Computed values

tetragonal Ni3Pd3FeMn (P-4m2) (-0.8% (100) biaxial strain) was studied in GGA-PBEsol, where its net magnetic moment equals 1.21 μB/atom.

hexagonal AlCo4Ge (P-6m2) (in the Co4InGe lattice) was studied in GGA-PBE, where its net magnetic moment equals 0.66 μB/atom.